We ran r2SCAN on orthorhombic Ba3Ca4Ag4 [Immm] and found that its reflectance (450 nm) is 41 %, its reflectance (550 nm) is 66 %, its reflectance (633 nm) is 70 % and its reflectance (650 nm) is 71 %.

When Mg2IrZn6 [P42/mnm] is calculated with r2SCAN, the reflectance (450 nm) is 58 %, the reflectance (550 nm) is 66 %, the reflectance (633 nm) is 71 % and the reflectance (650 nm) is 71 %.

We ran r2SCAN on orthorhombic CoRhPt2 [Cmmm] and found that its reflectance (450 nm) is 69 %, its reflectance (550 nm) is 73 %, its reflectance (633 nm) is 75 % and its reflectance (650 nm) is 75 %.

We ran r2SCAN on Y2Th [R-3m] and found that its reflectance (450 nm) is 70 %, its reflectance (550 nm) is 67 %, its reflectance (633 nm) is 62 % and its reflectance (650 nm) is 61 %.

We ran r2SCAN on tetragonal Ca4Au3Ge [I4/mmm] and found that its reflectance (450 nm) is 41 %, its reflectance (550 nm) is 69 %, its reflectance (633 nm) is 75 % and its reflectance (650 nm) is 76 %.

When tetragonal V4CrFe [P4/mmm] is calculated with r2SCAN, the reflectance (450 nm) is 54 %, the reflectance (550 nm) is 56 %, the reflectance (633 nm) is 56 % and the reflectance (650 nm) is 57 %.

We ran r2SCAN on tetragonal Zr2NiPdCu2Al2 [P-4m2] and found that its reflectance (450 nm) is 43 %, its reflectance (550 nm) is 40 %, its reflectance (633 nm) is 45 % and its reflectance (650 nm) is 48 %.

When tetragonal ScZrAg2 [P4mm] is calculated with r2SCAN, the reflectance (450 nm) is 56 %, the reflectance (550 nm) is 57 %, the reflectance (633 nm) is 56 % and the reflectance (650 nm) is 56 %.

We ran r2SCAN on Y2CuZn4Al3 [P-4m2] and found that its reflectance (450 nm) is 49 %, its reflectance (550 nm) is 50 %, its reflectance (633 nm) is 51 % and its reflectance (650 nm) is 50 %.

We ran r2SCAN on trigonal V4CAs2N [P-3m1] and found that its reflectance (450 nm) is 47 %, its reflectance (550 nm) is 54 %, its reflectance (633 nm) is 56 % and its reflectance (650 nm) is 56 %.

We ran r2SCAN on Ni4Cu [Immm] and found that its reflectance (450 nm) is 65 %, its reflectance (550 nm) is 67 %, its reflectance (633 nm) is 69 % and its reflectance (650 nm) is 69 %.

We ran r2SCAN on orthorhombic Mg3NiPt2 [Cmmm] and found that its reflectance (450 nm) is 61 %, its reflectance (550 nm) is 62 %, its reflectance (633 nm) is 63 % and its reflectance (650 nm) is 64 %.

We ran r2SCAN on tetragonal LaRhGa5 [P4/mmm] and found that its reflectance (450 nm) is 57 %, its reflectance (550 nm) is 61 %, its reflectance (633 nm) is 61 % and its reflectance (650 nm) is 61 %.

We ran r2SCAN on tetragonal V3Mn2Al [P4mm] and found that its reflectance (450 nm) is 54 %, its reflectance (550 nm) is 52 %, its reflectance (633 nm) is 52 % and its reflectance (650 nm) is 52 %.

When monoclinic Ca2ScZrBi4 [P2/m] is calculated with r2SCAN+rVV10, the reflectance (450 nm) is 35 %, the reflectance (550 nm) is 34 %, the reflectance (633 nm) is 37 % and the reflectance (650 nm) is 39 %.

When AgAu5 [P4/mmm] is calculated with r2SCAN, the reflectance (450 nm) is 40 %, the reflectance (550 nm) is 62 %, the reflectance (633 nm) is 94 % and the reflectance (650 nm) is 94 %.

We ran r2SCAN on Ti3NiAl3Si2 [P-62m] and found that its reflectance (450 nm) is 49 %, its reflectance (550 nm) is 48 %, its reflectance (633 nm) is 49 % and its reflectance (650 nm) is 48 %.

We ran r2SCAN on tetragonal La2Ni3PtP4 [P-4m2] and found that its reflectance (450 nm) is 44 %, its reflectance (550 nm) is 45 %, its reflectance (633 nm) is 50 % and its reflectance (650 nm) is 50 %.

We ran r2SCAN on tetragonal ScRu2Ga [P4/mmm] and found that its reflectance (450 nm) is 43 %, its reflectance (550 nm) is 42 %, its reflectance (633 nm) is 47 % and its reflectance (650 nm) is 49 %.

We ran r2SCAN on trigonal AgAuNb2Se4 [P-3m1] and found that its reflectance (450 nm) is 37 %, its reflectance (550 nm) is 30 %, its reflectance (633 nm) is 35 % and its reflectance (650 nm) is 36 %.

When monoclinic ordered Ag2Ga2.5Al0.5 [P2/m] is calculated with r2SCAN, the reflectance (450 nm) is 76 %, the reflectance (550 nm) is 78 %, the reflectance (633 nm) is 79 % and the reflectance (650 nm) is 79 %.

We ran r2SCAN on tetragonal RuRh2 [I4/mmm] and found that its reflectance (450 nm) is 77 %, its reflectance (550 nm) is 81 %, its reflectance (633 nm) is 80 % and its reflectance (650 nm) is 80 %.

When tetragonal LaSnTe [I4/mmm] is calculated with r2SCAN+rVV10, the reflectance (450 nm) is 40 %, the reflectance (550 nm) is 29 %, the reflectance (633 nm) is 38 % and the reflectance (650 nm) is 39 %.

When Mg14HfBi [P-6m2] is calculated with r2SCAN, the reflectance (450 nm) is 77 %, the reflectance (550 nm) is 74 %, the reflectance (633 nm) is 74 % and the reflectance (650 nm) is 74 %.

We ran r2SCAN on ScMgPt2Ga4 [Amm2] and found that its reflectance (450 nm) is 54 %, its reflectance (550 nm) is 54 %, its reflectance (633 nm) is 54 % and its reflectance (650 nm) is 54 %.

We ran r2SCAN on orthorhombic Hf2Pd3In [Cmmm] and found that its reflectance (450 nm) is 37 %, its reflectance (550 nm) is 42 %, its reflectance (633 nm) is 55 % and its reflectance (650 nm) is 56 %.

When orthorhombic Ca3Zn9In2 [Immm] is calculated with r2SCAN, the reflectance (450 nm) is 66 %, the reflectance (550 nm) is 68 %, the reflectance (633 nm) is 71 % and the reflectance (650 nm) is 71 %.

When orthorhombic MoCr [Imma] is calculated with r2SCAN, the reflectance (450 nm) is 59 %, the reflectance (550 nm) is 62 %, the reflectance (633 nm) is 65 % and the reflectance (650 nm) is 66 %.

We ran r2SCAN+rVV10 on orthorhombic Sn3S [Pmm2] and found that its reflectance (450 nm) is 59 %, its reflectance (550 nm) is 56 %, its reflectance (633 nm) is 59 % and its reflectance (650 nm) is 60 %.

When Ba3MgGa [Cmcm] is calculated with r2SCAN+rVV10, the reflectance (450 nm) is 54 %, the reflectance (550 nm) is 61 %, the reflectance (633 nm) is 55 % and the reflectance (650 nm) is 58 %.

When tetragonal CaScIr [P4/nmm] is calculated with r2SCAN, the reflectance (450 nm) is 41 %, the reflectance (550 nm) is 34 %, the reflectance (633 nm) is 58 % and the reflectance (650 nm) is 59 %.

When monoclinic Ca3In2Sn4 [C2/m] is calculated with r2SCAN, the reflectance (450 nm) is 60 %, the reflectance (550 nm) is 55 %, the reflectance (633 nm) is 54 % and the reflectance (650 nm) is 54 %.